Compound; Symmetry; System; Functional; Remark; Heat of solution of potassium (references: bulk K and bulk Si) [eV]
MoSi2; I4/mmm; potassium at the silicon position (K_{Si}); optB86b-vdW on r2SCAN geometries; "not checked against measurements; may not be converged with the cell's size"; 6.06